PBEsol+D3(BJ) predicts that monoclinic Ca$_2$GeS$_4$ (P2$_1$/m, No. 11) has a theoretical band gap of 2.13 eV.
HSE06 hybrid DFT predicts that orthorhombic ordered Cd$_{0.5}$Zn$_{0.5}$Se$_{0.875}$Te$_{0.125}$ (Pmm2, No. 25) has a theoretical band gap of 1.66 eV.
HISS gives tetragonal vanadium(II) oxide (I$\bar{4}$m2, No. 119) a theoretical band gap of 0.00 eV.
DFT (PBEsol) gives orthorhombic ordered ScNi$_2$Si$_{0.5}$Ge$_{0.5}$C (Amm2, No. 38) a theoretical band gap of 0.00 eV.
HSE06 hybrid DFT gives CoCu3 (Cmcm) (spins up-up-down-down) a theoretical band gap of 0.00 eV.
HSE06+D3 gives monoclinic scandium oxyiodide (C2/m, No. 12) (-3% biaxial strain in the (100) plane) a theoretical band gap of 2.98 eV.
PBEsol+D3(BJ) gives InGa6P4Sb3 (Cm) (+1.5% uniaxial strain along [010]) (remark: doubtful: the gap is so narrow that the bands may be crossed or inverted) a theoretical band gap of 0.11 eV.
mBJ predicts that orthorhombic CGeSiSn (I2$_1$2$_1$2$_1$, No. 24) (-1% uniaxial strain along [010]) has a theoretical band gap of 0.87 eV.
r2SCAN meta-GGA gives monoclinic Ag$_2$Se$_2$SiTe$_2$Zn (C2, No. 5) a theoretical band gap of 0.70 eV.
MN12-SX predicts that trigonal Al$_2$CuHf$_2$Ni$_3$ (P3m1, No. 156) (at 9 GPa) has a theoretical band gap of 0.00 eV.
HSE06+D3 predicts that tetragonal carbon ditelluride (P4$_2$/mnm, No. 136) has a theoretical band gap of 1.68 eV.
HSE06 hybrid DFT gives hexagonal MoS$_2$Te$_2$Ti (P$\bar{6}$m2, No. 187) (on the lattice of ZrMoS2Te2) a theoretical band gap of 0.00 eV.